Simulation summary

PET-OMat-S (machine-learned potential) predicts that Mo3Co3SnGeSi2 [Pm] (remark: doubtful: the cell and its end members may not have kept one structure) has an energy of mixing from Mo3Co3Ge2Si2 and Mo3Co3Sn2Si2 in the Pm structure of 29.87 meV/atom.